Task: estimate the LDA result for Tl substituting for Pb in Pb2Sn2S3Se [R-3m] (1 in 8).
Answer: calculated energy of the lowest unoccupied state relative to the highest occupied state 0.000 eV

Task: estimate the r²SCAN result for a slab cut parallel to the (110) plane of radium telluride (RaTe) (≈13 Å thick, Ra → Ba substitution at the outermost Ra sites).
Answer: ionization energy 4.04 eV

Q: What does PBEsol give for the (001) surface of CsBH4 [F-43m] (14.4 Å film)?
A: The calculated minimum vertical band gap is 5.304 eV.

Task: estimate the HSE06 result for RaAg2SiS4 [I222].
Answer: optical transition energy (median) 6.935 eV